Computed values

[HSE06] tetragonal ZrHf2GeO8 in I-4: enthalpy of mixing ΔH_mix from the I-42m end members Zr3GeO8 and Hf3GeO8 = -0.982 meV/atom